Simulation summary

transition-state theory on r2SCAN+rVV10 predicts that (1-ethyl-1,4-cyclohexadiene)(ethylbenzene)ruthenium adsorbed on a full inhibitor layer of aniline (bound by aniline → C6H6N* + ½ H2; 5.4 per nm²), less one molecule per cell, on bare Cu(111) (1.48 nm² cell) (remark: not checked against measurements; with estimated vibrations) has a log10 of the molecular desorption rate constant in s⁻¹ at 150 °C of 12.0.

transition-state theory on ωB97M-V//r2SCAN+rVV10 gives tetrakis(dimethylamido)hafnium adsorbed on a full inhibitor layer of octylphosphonic acid (bound by OctPO3H2 + OH* → PC8H18O3* + H2O; 4.1 per nm²), less one molecule per cell, on amorphous SiO$_{2}$ film surface with an areal OH density of 4.1/nm² (1.45 nm² cell) (remark: not checked against measurements; one patch of a glass that a learned potential made; the reference layer relaxed to a lower form; the slab has a lower form; with estimated vibrations) an activation energy of non-dissociative desorption at 250 °C (Arrhenius) of 0.86 eV, a log10 of the molecular desorption rate constant in s⁻¹ at 150 °C of 8.8, a log10 of the molecular desorption rate constant in s⁻¹ at 250 °C of 10.8 and a log10 of the molecular desorption rate constant in s⁻¹ at 350 °C of 12.1.